Simulation summary

Task: estimate the r²SCAN result for the point defect B_i[0] in CoAl11 (space group P-3m1, no. 164) (cell size N_atoms = 48) (remark: doubtful).
Answer: net spin moment of the cell 3.803 μB

Task: estimate the vdW-DF-cx result for the point defect H_i[0] in V3MnGa2C2 (space group P3m1, no. 156) (cell size N_atoms = 32) (remark: doubtful).
Answer: net spin moment of the cell 9.526 μB

Task: estimate the TPSS result for the point defect Lu_La in LiLa2FeO6 (space group R-3, no. 148) (doped with 25% lutetium) (remark: not the ground state).
Answer: net spin moment of the cell 6 μB and largest spin moment on one atom 2.313 μB

Q: What does r2SCAN+rVV10 give for the point defect Zr_La (site 1 of 2) in La2TaNbO8 (space group P2, no. 3) (1 in every 4 substituted)?
A: The net spin moment of the cell is 1 μB and the largest spin moment on one atom is 0.779 μB.

Q: What does r2SCAN+D3(BJ) give for the point defect Cd_Al (site 2 of 2) in GaAl3N4 (space group P-4m2, no. 115) (1 in every 24 substituted)?
A: The net spin moment of the cell is 1 μB and the largest spin moment on one atom is 0.166 μB.

Task: estimate the GGA-PBEsol result for the point defect V_Ti[0] (site 1 of 2) in ZrTi2GeO8 (space group Cmm2, no. 35) (cell size N_atoms = 48).
Answer: net spin moment of the cell 2.004 μB and largest spin moment on one atom 0.444 μB

Q: What does GGA-PBEsol give for the point defect V_Cd[0] (site 2 of 4) in CdZnO2 (space group Cm, no. 8) (cell size N_atoms = 32) (remark: doubtful: the moment doesn't fit the electron count, so bands are partly filled on this k-mesh)?
A: The net spin moment of the cell is 1.605 μB and the largest spin moment on one atom is 0.311 μB.

Q: What does MS-PBEl give for the point defect Mo_Fe in L12 FePd3 (1 in every 8 substituted) (remark: doubtful)?
A: The net spin moment of the cell is 32.78 μB.